First-principles data

HfKBr₂Cl (Cmcm, No. 63) was studied in MACE-MPA-0 (machine-learned potential) (remark: doubtful: the cell and its end members may not have kept one structure), where its ΔH_mix relative to KHfCl₃ (P63/mmc) and KHfBr₃ (P63/mmc) equals -13.71 meV per atom.